Within r²SCAN, the (10-10) surface of MgPtCd (P63/mmc) is found to have a surface energy per unit area of 0.99 J/m^2.
The (101) surface of defect chalcopyrite cadmium indium selenide was studied in r2SCAN+rVV10, where its surface energy per unit area equals 0.66 J/m^2.
Within r²SCAN, the (112̄1) surface of RaSi₄O₉ (No. 150) is found to have a surface energy per unit area of 1.13 J/m^2.
The (101̄) surface of NiGa₃(NO₂)₄(NO₃)₁₆ (No. 1) was studied in r2SCAN+rVV10 (remark: may be polar), where its surface energy per unit area equals 0.24 J/m^2.
Within r2SCAN+U+rVV10, the (111) surface of Mn₃Ga₂O₈ (No. 12) is found to have a surface energy per unit area of 1.26 J/m^2.
Within r2SCAN+rVV10, the (001) surface of Sc₃CoC₄ (No. 71) is found to have a surface energy per unit area of 2.19 J/m^2.
Within r²SCAN, the (101̄0) surface of hexagonal close-packed osmium is found to have a surface energy per unit area of 3.70 J/m^2.
Within r2SCAN+rVV10, the (001) surface of AgIn₂PSe₂ (No. 119) (remark: may be polar) is found to have a surface energy per unit area of 1.06 J/m^2.
Within r²SCAN, the (310) surface of Sr₅O₄ (No. 87) is found to have a surface energy per unit area of 0.44 J/m^2.
The (010) surface of osarsite (OsAsS) (No. 14) was studied in r2SCAN+rVV10, where its surface energy per unit area equals 1.77 J/m^2.
The (0001) surface of Sm2Rh3Zn (R-3m) was studied in r²SCAN, where its surface energy per unit area equals 1.73 J/m^2.
The (103) surface of Ba₃Au₄Ga₄ (No. 71) was studied in r²SCAN, where its surface energy per unit area equals 0.67 J/m^2.
The (110) surface of Gd₃RuO₇ (No. 36) was studied in r²SCAN, where its surface energy per unit area equals 1.17 J/m^2.
The (101̄2) surface of beta-tungsten disilicide was studied in r²SCAN, where its surface energy per unit area equals 2.01 J/m^2.
Within r²SCAN, the (130) surface of Ba₂CdP₂ (No. 36) is found to have a surface energy per unit area of 0.59 J/m^2.
Within r²SCAN, the (100) surface of MnFe₃Co₄ (No. 229) is found to have a surface energy per unit area of 2.91 J/m^2.